Simulation summary

We ran DFT-LDA on a neutral Ga vacancy (site 3 of 3) in InGa3P3As (P1) (32-atom cell, from the pure elements) (remark: doubtful: it includes the strain energy of another functional's geometry) and found that its formation energy is 4.25 eV. We ran PW91 on a neutral Ti antisite on the Ba site (Ti_Ba) in tetragonal barium titanium oxide (40-atom supercell, elemental reference states) (remark: doubtful: it includes the strain energy of another functional's geometry) and found that its formation energy is 2.70 eV. When a neutral missing In atom (V_In) in indium(II) sulfide (C2/m) ((001) biaxial strain ε = +1%, 36-atom cell, In-rich limit) is calculated with PET-OMat-S (machine-learned potential) (remark: doubtful: it includes the strain energy of another functional's geometry), the formation energy is 1.65 eV. When a neutral Al antisite on the In site (Al_In) (site 2 of 3) in In5AlSb6 (Pmm2) (24-atom supercell, elemental reference states) is calculated with GGA-PBE (remark: doubtful: it includes the strain energy of another functional's geometry), the formation energy is -0.19 eV. We ran GGA-PBE on a neutral Zr antisite on the Ti site (Zr_Ti) (site 1 of 2) in ordered Hf0.25Zr0.25Ti0.5O2 (Pm) (24-atom supercell, elemental reference states) (remark: doubtful: it includes the strain energy of another functional's geometry) and found that its formation energy is -0.70 eV. When a neutral As antisite on the Al site (As_Al) in ordered AlP0.5As0.5 (P-4m2) (32-atom supercell, elemental reference states) is calculated with PET-OMat-S (machine-learned potential), the formation energy is 2.30 eV. When a neutral In antisite on the As site (In_As) in In2BP2As (I-4m2) (30-atom supercell, elemental reference states) is calculated with DFT-LDA (remark: doubtful: it includes the strain energy of another functional's geometry), the formation energy is 1.29 eV. We ran r2SCAN meta-GGA on a neutral missing O atom (V_O) (site 6 of 6) in ordered Hf0.75Zr0.25O2 (Pmm2) (24-atom supercell, elemental reference states) (remark: doubtful: it includes the strain energy of another functional's geometry) and found that its formation energy is 6.73 eV. When a neutral interstitial H atom (H_i) in ordered Ba0.75Sr0.25 (P63/mmc) (Sr-rich limit, 24-atom supercell) is calculated with GGA-PBEsol, the formation energy is -0.66 eV. When a neutral Li vacancy in Li2LaAl (Fm-3m) (32-atom cell, from the pure elements) is calculated with GGA-PBE, the formation energy is 0.61 eV. When a neutral missing Se atom (V_Se) in a sheet of Hf3SnSe2S6 (36-atom supercell, elemental reference states) is calculated with RPBE (remark: doubtful: it includes the strain energy of another functional's geometry), the formation energy is 0.79 eV. We ran PET-OMat-S (machine-learned potential) on a neutral missing Si atom (V_Si) in TaSiC2 (R3m) (28-atom supercell, elemental reference states) and found that its formation energy is 3.32 eV. When a neutral Se antisite on the Te site (Se_Te) in ordered In0.5Ga0.5Se0.75Te0.25 (P1) (+1% biaxial epitaxial strain on (100) (ordered-phase indexing), 32-atom simulation cell, elemental phases as reference) is calculated with r2SCAN+rVV10, the formation energy is -0.44 eV. When a neutral missing Cu atom (V_Cu) in RuCuAl4 (R-3m) (24-atom supercell, elemental reference states) is calculated with SevenNet-0 (machine-learned potential), the formation energy is 0.87 eV. When a neutral missing Se atom (V_Se) (next to 3 Pt) in TiPtSe4 (P-3m1) (24-atom supercell, elemental reference states) is calculated with PET-OMat-S (machine-learned potential) (remark: doubtful: it includes the strain energy of another functional's geometry), the formation energy is 1.53 eV. We ran PET-OMat-S (machine-learned potential) on a neutral missing Se atom (V_Se) (site 1 of 3) in TiPt2Se6 (P-3m1) (36-atom supercell, elemental reference states) (remark: doubtful: it includes the strain energy of another functional's geometry) and found that its formation energy is 1.60 eV.